cubic Li2AuSn (space group F-43m), wavelength: 633, thickness: 10
functional: GGA-PBEsol
redness a*: 43
yellowness b*: -20
chroma C*: 47
share of sunlight that a flat surface absorbs: 33 %
transmittance of daylight through a film 10 nm thick: 76 %
width of the hyperbolic range of photon energy: 0.00 eV

LiC6 (space group P6/mmm), wavelength: 633, thickness: 10
functional: r²SCAN
redness a*: -13
yellowness b*: 35
chroma C*: 37
share of sunlight that a flat surface absorbs: 32 %
transmittance of daylight through a film 10 nm thick: 92 %
width of the hyperbolic range of photon energy: 1.09 eV

monoclinic Sr5Hg2 (space group C2/c), wavelength: 555, thickness: 200
functional: GGA-PBEsol
redness a*: -2
yellowness b*: 4
chroma C*: 5
share of sunlight that a flat surface absorbs: 35 %
transmittance of daylight through a film 200 nm thick: 0.00 %
width of the hyperbolic range of photon energy: 0.00 eV

triclinic Ti11O18 (space group P1), wavelength: 633, thickness: 10
functional: r²SCAN
redness a*: 2
yellowness b*: 50
chroma C*: 50
share of sunlight that a flat surface absorbs: 56 %
transmittance of daylight through a film 10 nm thick: 75 %
width of the hyperbolic range of photon energy: 0.19 eV

tetragonal MgHf4N5 (space group I4/m), wavelength: 633, thickness: 10
functional: GGA-PBEsol
redness a*: -7
yellowness b*: 47
chroma C*: 47
share of sunlight that a flat surface absorbs: 33 %
transmittance of daylight through a film 10 nm thick: 66 %
width of the hyperbolic range of photon energy: 0.00 eV